Calculated properties

DLPNO-CCSD(T)/CBS//B3LYP-D4 plus ωB97M-V/SMD solvation run on silicon–hydrogen bond cleavage by the NH2O⁻ ion in water for silicon modeled as a Si(SiH3)3-H cluster, 3 additional explicit water molecules, 1 M etchant, associative mechanism (remark: this method missed its lab check) finished: Gibbs energy barrier at 25 °C (largest rise from the reactants or any minimum reached first) = 90.4 kJ/mol, log10 of the Eyring rate per bond in s⁻¹ (25 °C, 1 mol/L of etchant) = -3.0
PBE0-D3(BJ)/SMD//B3LYP-D4 run on breaking of the Ge-Si bond in a cluster model of SiGe, GeH2(SiH3)-SiH3, on reaction with HF2⁻ in the aqueous phase, microsolvated by 3 additional H2O, c(etchant) = 1 mol/L, direct path without an adduct (remark: this method missed its lab check; ωB97M-V's barriers for Ge and SiGe are far above those from measured etch rates) finished: Gibbs energy barrier at 25 °C (largest rise from the reactants or any minimum reached first) = 165.5 kJ/mol, log10 of the Eyring rate per bond in s⁻¹ (25 °C, 1 mol/L of etchant) = -16.2
PBE0-D3(BJ)/SMD//B3LYP-D4 run on scission by HF(aq) with HCl(aq) of the Si–N bond in the Si(NHSiH3)2(OH)-NHSiH3 cluster model of SiN_x, 1 M pre-complexed etchant, +3 explicit H2O, associative route, alternative to the lowest route found (remark: this method missed its lab check; ωB97M-V's Si-N barriers are far below those from measured etch rates) finished: Gibbs energy barrier at 25 °C (largest rise from the reactants or any minimum reached first) = 40.5 kJ/mol
PBE0-D3(BJ)/SMD//B3LYP-D4 run on the aqueous cleavage of the Si-N bond of Si(OH)3-NH2 (a cluster model of silicon nitride) by water, 3 further explicit waters, in pure water, associative path (remark: this method missed its lab check; ωB97M-V's Si-N barriers are far below those from measured etch rates) finished: Gibbs energy barrier at 25 °C (largest rise from the reactants or any minimum reached first) = 47.2 kJ/mol, log10 of the Eyring rate per bond in s⁻¹ (25 °C, in pure water) = 4.5
PBE0-D3(BJ)/SMD//B3LYP-D4 run on Cl2-induced oxidation in water of the Ge–Si linkage in a GeH2(SiH3)–SiH3 cluster representing SiGe, one-step oxidation, [etchant] = 1 M, 3 extra explicit H2O (remark: this method missed its lab check; ωB97M-V's barriers for Ge and SiGe are far above those from measured etch rates) finished: Gibbs energy barrier at 25 °C (largest rise from the reactants or any minimum reached first) = 80.1 kJ/mol, log10 of the Eyring rate per bond in s⁻¹ (25 °C, 1 mol/L of etchant) = -1.2
ωB97M-V/SMD//B3LYP-D4 run on wet-etch step in which aqueous F⁻ together with NH4⁺ breaks the Si-O bond of Si(OSiH3)2F-OSiH3 (cluster model for SiO2), 3 additional explicit water molecules, 1 M preassociated etchant, associative pathway (remark: this method missed its lab check) finished: Gibbs energy barrier at 25 °C (largest rise from the reactants or any minimum reached first) = 70.7 kJ/mol, log10 of the Eyring rate per bond in s⁻¹ (25 °C, 1 mol/L of preassociated etchant) = 0.4
DLPNO-CCSD(T)/CBS//B3LYP-D4 plus ωB97M-V/SMD solvation run on aqueous cleavage of the Si-H bond of Si(SiH3)(NH2)(OH)-H (a cluster model of silicon with nitrogen) by HF, 3 extra explicit H2O, [etchant] = 1 M, associative alternative to the lowest pathway found (remark: this method missed its lab check) finished: Gibbs energy barrier at 25 °C (largest rise from the reactants or any minimum reached first) = 110.9 kJ/mol
ωB97M-V/SMD//B3LYP-D4 run on Si-Si bond oxidation by peracetic acid in water (Si cluster model SiH2(OH)-SiH(SiH3)2), microsolvated by 3 additional H2O, c(etchant) = 1 mol/L, oxidation in multiple steps (remark: this method missed its lab check) finished: Gibbs energy barrier at 25 °C (largest rise from the reactants or any minimum reached first) = 80.7 kJ/mol, log10 of the Eyring rate per bond in s⁻¹ (25 °C, 1 mol/L of etchant) = -1.3, log10 of the second-order Eyring rate constant per bond in L mol⁻¹ s⁻¹ (25 °C, dilute limit) = -1.3